Calculated properties

- Ta2WMoP4 (P3m1): PET-OMAD-S (machine-learned potential) lowest optical phonon at the zone centre (negative if imaginary) 89.09 cm⁻¹
- LiNbO<sub>6</sub>Sc<sub>2</sub> (R3, No. 146): GGA-PBEsol elastic constant C33 159.2 GPa, elastic constant C44 55.60 GPa, Poisson's ratio (Hill average) 0.264, longitudinal speed of sound in a polycrystal 6.830 km/s, transverse speed of sound in a polycrystal 3.866 km/s, elastic Debye temperature 569.0 K
- CoRuAu2 (I-4m2): GGA-PBEsol bulk modulus 205 GPa
- Tl6MoO12 (R-3): r2SCAN meta-GGA mean electron effective mass 0.18 electron masses
- B20 NiSi: revTPSS density of states within about 0.2 eV of the Fermi level 0.330 states/eV per atom
- HfGeO4 (Cmmm): GGA-PBEsol calculated smallest direct gap 1.612 eV
- Ge3Si11 (R3m): r2SCAN meta-GGA mean electron effective mass 0.26 electron masses
- AuIr<sub>4</sub>PdZn<sub>6</sub> (I4/mmm, No. 139), [001] axis strained uniaxially by +1%: r2SCAN meta-GGA lattice constant a 4.292 Å, lattice constant c 18.13 Å, density 14.56 g/cm³, mean distance to the nearest neighbour 2.601 Å, shortest distance from Au to its first shell of neighbours 2.681 Å, longest distance from Au to its first shell of neighbours 3.035 Å
- Al<sub>3</sub>Ga<sub>2</sub>Zr (P-4m2, No. 115): HISS lowest optical phonon at the zone centre (negative if imaginary) 90.30 cm⁻¹
- GeSeSnTe (P4mm, No. 99): GGA-PBEsol volume 27.1 Å³ per atom
- Cd<sub>3</sub>LiPt<sub>4</sub> (I4/mmm, No. 139), using the Cd<sub>3</sub>Pt<sub>4</sub>In cell parameters: GGA-PBEsol lowest optical phonon at the zone centre (negative if imaginary) 61.87 cm⁻¹
- Cd<sub>2</sub>NSnY (P4/mmm, No. 123): PET-OMat-S (machine-learned potential) elastic constant C44 31.48 GPa, Poisson's ratio (Hill average) 0.313, longitudinal speed of sound in a polycrystal 3.955 km/s, transverse speed of sound in a polycrystal 2.065 km/s, elastic Debye temperature 249.0 K